DFT results

| Formula | Space group | Theory | Formation energy [eV/atom] |
|---|---|---|---|
| CoPtAl2 intermetallic | Fm-3m | MACE-MPA-0 (machine-learned potential) | -0.76 |
| cobalt nickel silicide CoNi3Si4 | R3 | GGA-PBE | -0.46 |